formula & space group & case & theory & remark & result & lab value \\
\hline
6H-zinc selenide & No. 186 & under uniaxial strain of +3% in the [1-100] direction & DFT (PBEsol) & - & hole mass (harmonic mean over directions) 0.234 m_e; energy relative to the unstrained cell 4.600 meV/atom; uniaxial stress, positive in tension 2.376 GPa & unstrained ZnSe (F-43m): hole mass = 0.6 m_e (density-of-states) \\
monoclinic NbTaC & No. 10 & - & PET-OMat-S (machine-learned potential) & without LO-TO splitting & highest zone-center phonon 662 cm⁻¹ & - \\
CdZnW2O8 & P2 & +2.4% uniaxial strain along [100], other dimensions held & PBE0@PBE & - & calculated band gap 5.4 eV & - \\
hcp Cd & P63/mmc & - & DFT (PBE) & - & density of states within about 0.2 eV of the Fermi level 0.337 states/eV per atom; Drude plasma energy (mean over directions) 8.153 eV; Drude plasma energy (in the basal plane) 7.998 eV; Drude plasma energy (along c) 8.455 eV; resistivity times mean free path, ρλ (mean over directions) 10.31 10⁻¹⁶ Ω m²; resistivity times mean free path, ρλ (in the basal plane) 10.33 10⁻¹⁶ Ω m² & - \\
trigonal ordered Hf₀.₅Zr₀.₅S₁.₅Se₀.₅ & No. 156 & - & PBE+D3(BJ) & - & electron effective mass 0.50 electron masses & - \\
monoclinic Sn₃Si₂GeSe₁₂ & No. 3 & external pressure of 2.5 GPa & DFT (PBE) & doubtful & hole mass (harmonic mean over directions) 0.572 m_e & - \\
Ge₂MoCrTe₆ & - & two-dimensional crystal, uniaxial strain of +2% in the sheet plane, transverse to the shortest primitive vector & rVV10 & - & electron affinity 4.9 eV & - \\
Ag3Sb & P63/mmc & - & DFT (PBEsol) & doubtful & density of states within about 0.2 eV of the Fermi level 0.188 states/eV per atom & - \\